Within LDA, a two-dimensional (2D) nanosheet of NbS$_2$ (bilayer, 180° twist, S above a hollow site) is found to have a density of states within about 0.2 eV of the Fermi level of 0.817 states/eV per atom. Zr2GeSiO8 [I-4] was studied in GGA-PBEsol (remark: doubtful: it includes the strain energy of another functional's geometry), where its formation energy equals -2.93 eV per atom. Within LDA, ScInB$_2$O$_6$ [R$\bar{3}$] (m/n superlattice, m = 1, n = 1) is found to have a hole mass (harmonic mean over directions) of 1.502 m_e. SnPbS$_2$ [P2$_1$/m] (m/n superlattice, m = 4, n = 4) was studied in rev-vdW-DF2, where its mean distance from Sn to its 3 nearest neighbours equals 2.693 Å and its mean distance from Pb to its 3 nearest neighbours equals 2.861 Å.